Computed values

## PdTiZr (P4/nmm)
DFT-PBEsol results
remark: without LO-TO splitting
maximum zone-center phonon frequency (no LO-TO splitting): 294 cm⁻¹

## Al$_{3}$GeLa$_{2}$ (P$\bar{6}$m2)
optB86b-vdW results
DOS within ~0.2 eV of E$_{F}$: 0.456 states/eV per atom

## V3AlC2 (P63/mmc)
DFT-r2SCAN results
mean atomic volume: 10.9 A^3/atom

## BeH$_{2}$ (I$\bar{4}$2d), [100] axis strained uniaxially by -3.6%
DFT-PBEsol results
calculated VBM–CBM gap: 3.82 eV